Computed values

zinc-blende GaAs (F-43m), interstitial Fe, charge +2, spin 2, about C3v symmetry, nucleus: Fe with 4 As at 2.48 to 2.61 Å and 6 Ga at 2.86 to 3.00 Å, part of the defect and with the most spin | r2SCAN on HSE06 geometries (remark: transition-metal guests' couplings missed their lab check; the orbital term is left out, and may be large) | isotropic ⁵⁷Fe hyperfine coupling a -7.12 MHz | axial ⁵⁷Fe hyperfine coupling b (A∥ = a + 2b) -3.02 MHz